{"formula": "BaSr₂Al₂SnO₉", "sg": "P3̄m1", "xc": "r2SCAN", "E_form [eV per atom]": -2.7}